formula & case & theory & remark & initial-state O 1s binding energy relative to the average for oxygen in the defect-free film [eV] & ΔE$_{B}$(O 1s, initial state) with respect to the same site in the defect-free cell [eV] \\
\hline
InGaZnO$_{4}$ (amorphous, low density, 4.75 g/cm³) & O atom (bonded to 3 In and 1 Zn; 3.38 Å from the defect) at an O vacancy holding one H (charge -1; as H on metal; the missing O was bonded to 1 In, 1 Ga and 1 Zn; nearest metals In at 1.7 Å, Zn at 1.8 Å, Ga at 2.3 Å, In at 3.7 Å and In at 4.2 Å) & r²SCAN & not checked against measurements; a learned potential made the glass; metals trap two of the electrons, and in HSE06 such forms are almost never as stable as charge +1; without the cell's charged background, about 0.2 eV higher per unit of positive charge; with the core hole its sign may differ & -0.11 & -0.10 \\